At the transition-state theory on rev-vdW-DF2//r²SCAN+rVV10 (no better than guessing on published processes) level, the initial uptake of MoCl5 after the inhibitor trimethylamine (100 Pa; a full layer wherever it stays) on clean W(110) vs. a-Si3N4, σ(NH2) = 4.3 nm⁻², σ(NH) = 4.3 nm⁻² (partial pressure of the precursor: 10 Pa) (remark: this method missed its lab check on sticking probabilities; first steps on ideal surfaces, not a film's selectivity; one patch of a glass that a learned potential made; the limits are for a further step that takes 1 s or no time; the slab has a lower form; this approach missed its lab check on selectivity; uptake on Si3N4 may be too high; uptake on W(110) is rough) shows a lower bound on log10(r_uptake on W(110) / r_uptake on Si3N4) at 550 °C of 0.4 and a maximum log10 ratio of uptake rates, W(110) over Si3N4, at 550 °C (upper bound) of 1.4.